Sr2Ag3Ga5 (P-4m2) / DFT-r2SCAN / calculated electronic band gap 0.00 eV
V2Rh9Al (P4/mmm) / DFT-r2SCAN / shear modulus of elasticity 142 GPa / tensile modulus 362 GPa / Poisson coefficient 0.27 / density 10.8 g cm⁻³ / modulus of hydrostatic compression 262 GPa / universal anisotropy index A^U 0.44
ZnMnFe4O8 (F-43m) / r2SCAN+U / conduction-band density-of-states effective mass 1.5 m_0 / effective conduction band density of states (300 K) 4.7e+19 per cm³ / energy offset of the next same-spin conduction band 0.00 eV / spin splitting between the conduction band edges 1.92 eV / valence-band hole effective mass 1.6 m_0 / hole DOS mass mdh 2.7 m_0
La2MnRh4Ge3 (P-4m2) / DFT-r2SCAN / absolute value of the nuclear quadrupole coupling constant of manganese 17.6 MHz / highest Mn NQR frequency 5.27 MHz
LaSc2NiIr2Sn3 (Amm2) / DFT-r2SCAN / average net Bader charge per La atom 1.36 e / average net Bader charge per Sc atom 1.62 e / average net Bader charge per Ni atom -0.78 e / average net Bader charge per Ir atom -1.75 e / average net Bader charge per Sn atom -0.11 e
K4(CO3)2·3H2O (C2/c) / r2SCAN+rVV10 / B/G 2.66 / longitudinal wave speed cL 4.99 km/s / transverse wave speed cT 2.50 km/s / Debye sound velocity vD 2.80 km/s / Debye temperature 370 K / κ_min 1.1 W/m·K
Co3ZnAl2 (P4/mmm) / DFT-r2SCAN / Co 3d contribution to N(EF) in states per eV per Co atom 0.50 / Zn 3d contribution to N(EF) in states per eV per Zn atom 0.021 / Al 3p contribution to N(EF) in states per eV per Al atom 0.095
MnRh2Zn6 (C2/m) / DFT-r2SCAN / NN Zn–Zn separation 2.58 Å / shortest Rh–Zn bond length 2.63 Å / shortest Mn–Zn bond length 2.65 Å
Mg3MnAu6 (P2_1/m) / DFT-r2SCAN / average Bader volume per Mg atom 5.7 Å3 / average Bader volume per Mn atom 11.7 Å3 / average Bader volume per Au atom 24.0 Å3
Ag3PuF8 (C2/m) / r2SCAN+U / modulus of the Pu atomic spin moment with SO coupling 3.41 μ_B / total spin magnetic moment with spin-orbit coupling 2.93 μB per formula unit
Ba6PdPt2Ag (R3) / DFT-r2SCAN / density of states at the Fermi level 0.65 per eV per atom
Ca5ZnGa2 (I4/mcm) / DFT-r2SCAN / formation energy per atom -0.34 eV atom⁻¹
Y5Zn2Sb (I4/mcm) / DFT-r2SCAN / zinc electric field gradient (Vzz) -4.73 ×10²¹ V/m² / (Vxx − Vyy)/Vzz at the Zn site 0.31 / absolute value of the nuclear quadrupole coupling constant of zinc 13.9 MHz / highest Zn NQR frequency 4.11 MHz / antimony electric field gradient (Vzz) -6.28 ×10²¹ V/m² / (Vxx − Vyy)/Vzz at the Sb site 0.00
Na6Hf2O7 (P-1) / DFT-r2SCAN / mh* at 5° from [1−1−1] 3.6 m_0 / mh* at 13° from [01−1] 12 m_0 / mh at 21° to [100] 20 m_0
La2Zn4GaGe3 (P-4m2) / DFT-r2SCAN / avg. Im ε_inter for λ from 800 to 2500 nm 36
Cs2KPuCl6 (P2_1/c) / r2SCAN+U / formation energy per atom -2.39 eV atom⁻¹